PBEsol predicts that InGa2PAs2 (I-4m2) has a hole mass (harmonic mean over directions) of 0.070 m_e.
LDA gives Al5GaAs4Sb2 (P1, triclinic) (+2% (100) biaxial strain) a hole mass (harmonic mean over directions) of 0.135 m_e.
PBE gives FeTeSe (Pmn21) (remark: doubtful: the gap is so narrow that the bands may be inverted) a hole mass (harmonic mean over directions) of 0.517 m_e.
PBE+D2 predicts that Al3PAsSb (P3m1) has a hole mass (harmonic mean over directions) of 0.242 m_e.
LDA predicts that K5AgS3 (P-62m, hexagonal) (remark: doubtful) has a hole mass (harmonic mean over directions) of 4.375 m_e.
LDA predicts that GeLaYO4 (I4mm) (remark: doubtful: the gap is so narrow that the bands may be inverted) has a hole mass (harmonic mean over directions) of 1.750 m_e.
LDA predicts that YSc2Al3N6 (C2/m) (+2% biaxial strain in the (001) plane) has a hole mass (harmonic mean over directions) of 0.465 m_e.
LDA gives Sr2BiTaO6 (Pmm2, orthorhombic) (remark: doubtful) a hole mass (harmonic mean over directions) of 1.147 m_e.
LDA gives Pb2MgSeTe2 (P-3m1, trigonal) a hole mass (harmonic mean over directions) of 0.173 m_e.
PBEsol gives CuAu-ordered AlInAs2 (P-4m2) (+1.6% uniaxial strain along [110], other dimensions held) a hole mass (harmonic mean over directions) of 0.093 m_e, an energy relative to the unstrained cell of 1.838 meV/atom and a uniaxial stress, positive in tension of 1.473 GPa.
r²SCAN gives K2PdC2 (P-3m1, trigonal) (-0.75% (10-10) biaxial strain) (remark: doubtful) a hole mass (harmonic mean over directions) of 0.726 m_e.
PBEsol gives lanthanum scandate (LaScO3) (P-3m1, trigonal) (lattice fixed to that of LaYO3) a hole mass (harmonic mean over directions) of 3.417 m_e.
mBJ predicts that Cs3LiGe4 (Pnma, orthorhombic) has a hole mass (harmonic mean over directions) of 0.958 m_e.
PW91+U gives lanthanum yttrium oxide (LaYO3) (P3m1, trigonal) (remark: doubtful) a hole mass (harmonic mean over directions) of 1.171 m_e.
r²SCAN predicts that K2CdZnSb2 (P-6m2, hexagonal) (remark: doubtful: the gap is so narrow that the bands may be inverted) has a hole mass (harmonic mean over directions) of 0.112 m_e.
PBE predicts that sodium indate (NaInO2) (R-3m, rhombohedral) (+2% [11-20] uniaxial strain) (remark: doubtful) has a hole mass (harmonic mean over directions) of 1.635 m_e.